DFT results

- bare C54-phase TiSi2(001), HfCl4 adsorbed on a full inhibitor layer of ethanol (bound by EtOH → C2H5O* + H*; 5.1 per nm²), less one molecule per cell,, 1.57 nm² cell: r2SCAN+rVV10 (remark: the slab has a lower form) nearest-neighbor distance from the molecule's Cl to surface Ti 3.70 angstrom, precursor Hf height above the top non-hydrogen atom of the undisturbed layer 1.5 angstrom, q_Bader of the adsorbed molecule -0.02 e